Task: estimate the LAK result for w-aluminum nitride(11-20) surface (film 9.4 angstroms in thickness) (remark: doubtful: it includes the strain energy of another functional's geometry).
Answer: surface energy 2.44 J m-2

Task: estimate the revPBE result for the (0 0 1) face of TiVSi$_{4}$ (titanium vanadium silicide) (P2/c, #13) (film 6.1 angstroms in thickness) (remark: doubtful: it includes the strain energy of another functional's geometry).
Answer: surface energy 2.28 J m-2